First-principles data

## ordered Hf0.5Zr0.5O2 (#7), (Si(Hf) + W(Hf)) complex, polar orthorhombic phase, Hf and Zr in alternate (001) planes, charge 0, spin 1, about C1 symmetry, nucleus: Si with 4 O at 1.65 to 1.70 Å, part of the defect, 4.15 Å from the atom with the most spin
DD-PBE0 on HSE06 geometries results
remark: the isotropic part lacks core polarization
isotropic part of the ²⁹Si hyperfine tensor: -0.55 MHz
silicon-29 dipolar hyperfine coupling constant (A∥ − A_iso)/2: -0.26 MHz

## polar orthorhombic (Pca21) HfO2 with Sc on 6.25% of the cation sites and compensating vacancies on 1.56% of the O sites, (111) film at +1% biaxial strain, one quasi-random Hf30Sc2O63 cell, uniform polarization reversal through the tetragonal structure
HSE06 on r²SCAN+rVV10 geometries results
remark: the tetragonal structure is distorted
calculated E_gap (at the transition state): 5.67 eV

## Ta(NMe2)5 adsorbed on fluorinated rutile SnO2(110), with 4.7 terminal F and 4.7 bridging F per nm², molecular adsorbate, areal density 0.78 nm⁻²
r²SCAN+rVV10 results
remark: not checked against measurements; the gap nearly closes, so it's sensitive to the cell and method; depends on the slab's thickness
energy of adsorption, negative when adsorption is favorable: -2.15 eV

## Mo(110), with half a layer of O in threefold hollows (2×1), band of the skeletal bend at N bonded to two C and two Mo (mixed with the symmetric Mo-N stretch of N bonded to two C and two Mo; rock of CH3 bonded to N; the higher in wavenumber of 2 such; one mode per cell) at the reacting site after the step SiMe3(NMe2) → SiMe3* + NMe2*, 1.1 nm² cell
rev-vdW-DF2 results
remark: not checked against measurements; the product may have lower forms
infrared intensity I⊥ (per cell, field perpendicular to the surface plane): 0.2 km/mol

## H2O adsorbed on Ru(0001) precovered with 2.9 CH2CHCH2 per nm², 1.02 nm² cell
rev-vdW-DF2 results
total net Bader charge summed over the adsorbate atoms: -0.03 e
ΔΦ_ads: -0.02 eV
wavenumber of the stiffest harmonic adsorbate mode: 3525 cm⁻¹

## MoP (#187), Cl(i) migration, kick-out path with Cl replacing lattice P, fastest axis [001]
PBEsol + harmonic transition-state theory on rescaled r²SCAN geometries and vibrations results
remark: not checked against measurements; the small cell strains the saddle, raising its energy; one saddle of the network is mostly a move of host atoms, with an assumed prefactor; most of the impurity would be trapped at vacancies, so a measured diffusivity would be lower; reaching this path from the most stable site may cost more
log10 diffusivity (m²/s, T = 100 °C): -39.8
log10 diffusivity (m²/s, T = 400 °C): -24.5
log10 diffusivity (m²/s, T = 800 °C): -17.4
activation energy for diffusion from the Arrhenius slope at 400 °C: 2.55 eV
log₁₀[D₀/(m² s⁻¹)] at 400 °C: -5.5

## GaP (F-43m), interstitial Li at the P core of the perfect 60° dislocation, Burgers vector 1/2⟨110⟩, line along ⟨110⟩, glide plane (111), core structure: glide set, with a 5/7 ring and a single period, one defect per 15.4 Å of line
r2SCAN results
distance between lithium and its closest atom in the bulk, charge +1: 2.39 Å
Löwdin partial charge of Li in the bulk for the +1 charge state: 0.77 e

## Cl/Au(111) with 13.7 Cl atoms nm⁻² adsorbed on the originally clean surface, removal of one surface atom as AuCl(g), surface unit cell of 0.87 nm²
RPBE//r²SCAN+rVV10 results
remark: not checked against measurements; a rebuilt layer, which a real surface needn't reach; an upper bound
ΔE_rem (minimum over sites found, any ligands supplied by the surface): 0.74 eV

## initially clean GaAs(110) with 1.5 Cl atoms added per nm², recoil ejection of GaCl from the surface, entire GaCl fragment knocked perpendicularly away from the surface, initially held by 3 Ga–As bonds with its Ga atom 1.79 Å lower than the highest atom, lateral cell area 1.35 nm², 0 K
r²SCAN molecular dynamics results
remark: not checked against measurements; the threshold for a recoil of one of its atoms alone could be quite different
minimum recoil kinetic energy needed to escape the surface: 4.89 eV
ratio of the threshold recoil energy Tth to the fixed-atom removal energy E_rem: 1.37

## CH3CH2I adsorbed on Rh(111) precovered with 1.9 (EtCp) per nm², 1.57 nm² cell
optB88-vdW//rev-vdW-DF2 results
remark: the same calculation in rev-vdW-DF2 missed its lab check on clean surfaces
Ead (negative = bound): -1.17 eV

## non-crystalline Ga-Zn oxide of metal composition Ga:Zn = 2:1, Ga atom (bonded to 4 O; 3.28 Å from the defect) at an O vacancy holding two H (charge 0; as two H on metals; the missing O was bonded to 2 Ga and 1 Zn; nearest metals Ga at 1.7 Å, Ga at 1.9 Å, Zn at 2.0 Å, Zn at 3.0 Å and Ga at 3.1 Å)
HSE06 on r²SCAN geometries results
remark: such values missed their lab check; a learned potential made the glass
C_Q(⁷¹Ga): -17.1 MHz

## H-covered Si(111), reaction GeCl2(g) + H* → GeHCl2* (insertion in a surface bond) at a surface Si atom, 1.15 nm² cell
transition-state theory on ωB97M-V//r²SCAN+rVV10 with a CCSD(T) cluster correction results
remark: not checked against measurements
log10 of the surface reaction rate constant in s⁻¹, starting from the adsorbed state, at 800 °C: 6.8
log10 of the surface reaction rate constant in s⁻¹, starting from the adsorbed state, at 1000 °C: 7.6

## m-HfO2, (Ca(Hf) + Nb(Hf)) complex, charge -2, spin 1/2, about C1 symmetry, nucleus: Nb with 7 O at 1.95 to 2.27 Å, part of the defect and with the most spin
HSE06 results
remark: not checked against measurements
⁹³Nb quadrupolar coupling constant (CQ): -112 MHz
quadrupolar asymmetry parameter ηQ: 0.69

## amorphous oxide with a metal composition of In:Ga:Zn = 1:4:1, Ga atom (bonded to 5 O at 1.83 to 2.17 Å) (the higher in coupling of 2 such), melt-quench model no. 7, without defects
HSE06 on r²SCAN geometries results
remark: such values missed their lab check; a learned potential made the glass
C_Q(⁷¹Ga): 22.2 MHz

## IrAl (Pm-3m), Zr on Ir's site
RPBE on r²SCAN geometries results
remark: not checked against measurements; a structure wasn't relaxed in its final electronic state; may not be converged with the cell's size
Zr impurity formation energy, referenced to bulk Zr and bulk Ir: 2.56 eV

## ligand substitution in water (C4H4O5²⁻ + [Ce(H2O)8]³⁺ ⇌ [Ce(C4H4O5)(H2O)6]⁺ + 2 H2O), ligand, in any protonation state: L-malate
ωB97M-V/SMD//B3LYP-D4 with 12 explicit outer waters results
remark: this method missed its lab check; the method's mean absolute error on like measurements is 2.5 log units
log K for binding at 25 °C: 10.3
standard Gibbs free energy change for the reaction at 25 °C: -58.7 kJ mol⁻¹

## α-quartz SiO2 (#154), Ir(Si), charge -1, spin 1, about C2 symmetry, nucleus: O with 1 Si at 1.60 Å and 1 Ir at 1.95 Å, 1.95 Å from the atom with the most spin, mean of 2 alike
DD-PBE0 on HSE06 geometries results
isotropic ¹⁷O hyperfine constant A_iso: -6.37 MHz
axial component of the ¹⁷O hyperfine tensor, (A∥ − A_iso)/2: -9.97 MHz
oxygen-17 quadrupole coupling constant (QCC): -4.96 MHz
Voronoi atomic spin population ρ: 0.107 electrons

## a Ga dangling bond (backed by two Sb and one O) near the interface of Al2O3 on Ga-terminated GaSb(001), 0.2 Å into the GaSb from interface 1, the upper cation-terminated (001) face of GaSb against Al2O3, total charge 0, reaction: Ga• + H2O → Ga-OH + H
r²SCAN+rVV10 results
remark: one path at one site in one model; more than one step, with one saddle converged; the released atom ends up bonded, not free; the reactants have a lower arrangement; not checked against measurements
forward activation energy: 0.42 eV

## a-InGaZnO4 cooled at a rate of 3 × 10¹² K/s, O atom (bonded to 2 In, 1 Ga and 1 Zn; 2.91 Å from the defect) at an O vacancy with one H 2.2 Å away (charge -1; as H on metal; the missing O was bonded to 2 Ga and 1 Zn; the metals nearest to the vacant site are Ga at 1.6 Å, Ga at 1.6 Å, Zn at 2.1 Å, Ga at 3.2 Å and Zn at 3.4 Å)
r2SCAN results
remark: such values missed their lab check; a learned potential made the glass; metals trap two of the electrons, and in HSE06 such forms are almost never as stable as charge +1; the sign means little, as η is near 1
C_Q (e²qQ/h) of ¹⁷O: 2.37 MHz
ηQ: 0.94

## ferroelectric Pca2_1 HfO2(001) film sandwiched between Mo(110) electrodes under short-circuit conditions, 8 cation planes thick, bcc Mo strained to fit the film, abrupt single-domain model, polarization counted from cubic fluorite, with 1/2 N added for each outermost cation at its top interface, polarized away from the top interface
PBEsol with a finer k-mesh on r²SCAN+rVV10 geometries results
remark: the same calculation in HSE06 missed its lab check
electron Schottky barrier height with polarization pointing away from the interface: 1.66 eV
Schottky barrier for electrons ΦBn (P toward the contact): 2.10 eV
hole barrier height for polarization directed away from the interface: 2.74 eV
p-type Schottky barrier with polarisation pointing towards the interface: 2.30 eV

## CH3NCH2(ads) → CH3NCH(ads) + H(ads) on Al-terminated D023-ZrAl3(110)
optB88-vdW//rev-vdW-DF2 results
remark: not checked against measurements
reaction energy with each species adsorbed separately: -0.17 eV

## Si–O bond cleavage in Si(OH)F2-OSi(OH)3 (SiO2 cluster model) by OH⁻ and N(CH3)4⁺ in aqueous solution, 3 additional explicit water molecules, 1 M preassociated etchant, associative pathway
ωB97M-V/SMD//B3LYP-D4 results
remark: this method missed its lab check
ΔG of the reactant complex vs. separated reactants (25 °C): -59.6 kJ mol⁻¹
Gibbs free energy of the first intermediate (adduct) relative to the separated reactants at 25 °C: -16.8 kJ mol⁻¹
ΔG(separated reactants → TS2) at 25 °C with 2 H transfers in TS2: -15.7 kJ mol⁻¹
G_rel of intermediate 2 (adduct, 25 °C, reference: reactants at infinite separation): -88.5 kJ mol⁻¹
Gibbs free energy change from the isolated reactants to transition state 3 (silicon–oxygen bond scission) at 25 °C: -15.1 kJ mol⁻¹
ΔG of the product complex vs. separated reactants (25 °C): -40.4 kJ mol⁻¹

## TiN(001)/m-HfO2(010)/TiN(001) stack with 7.5 extra O atoms per nm², O atom (bonded to 1 H at 0.99 Å, 1 Ti at 2.04 Å and 2 Hf at 2.25 to 2.51 Å; bonded to the added H; 2.2 Å into the monoclinic HfO2(010) from the electrode's outer plane) at interstitial H (2.1 Å into the monoclinic HfO2(010) from the electrode's outer plane) in a stack
r²SCAN ΔSCF results
remark: atoms' shifts narrowly missed their lab check; one small model of the interface; the shift's zero is unsure by a few tenths of an eV
BE(O 1s) − mean BE(O 1s in defect-free monoclinic HfO2(010), 3–5.5 Å from the metal): 0.54 eV

## bixbyite In2O3 (#206), (Mg(In) + Sn(In)) complex, charge +1, spin 1/2, on the In site with 6 O at a mean 2.18 Å and the In site with 6 O at a mean 2.19 Å, about C1 symmetry, nucleus: O with 1 Mg at 2.09 Å and 2 In at 2.29 Å, with the most spin
HSE06 results
isotropic ¹⁷O hyperfine constant A_iso: -48.3 MHz
axial component of the ¹⁷O hyperfine tensor, (A∥ − A_iso)/2: -114 MHz
oxygen-17 quadrupole coupling constant (QCC): -13.0 MHz
quadrupolar asymmetry parameter ηQ: 0.11
Voronoi atomic spin population ρ: 0.764 electrons
PAW-sphere s spin population of the atom: 0.012 electrons